DFT results

We ran r2SCAN, with a whole hole on Li2SiF6 (lithium hexafluorosilicate) (P321) (element: Si, hole: whole) and found that its position of the first maximum in the first derivative of the full-core-hole Si K-edge XAS spectrum is 1851.1 eV, its Si K-edge first-peak energy with a full core hole is 1851.8 eV, its Si K-edge XANES first-peak cross section (full core hole) is 0.817 Mb and its Si K-edge XAS energy at maximum intensity, E_max (FCH) is 1851.8 eV.
When sinoite (disilicon dinitride oxide) (element: Si, hole: whole) is calculated with r2SCAN, with a whole hole, the position of the first maximum in the first derivative of the full-core-hole Si K-edge XAS spectrum is 1845.7 eV, the Si K-edge first-peak energy with a full core hole is 1846.2 eV, the Si K-edge XANES first-peak cross section (full core hole) is 0.645 Mb and the Si K-edge XAS energy at maximum intensity, E_max (FCH) is 1846.2 eV.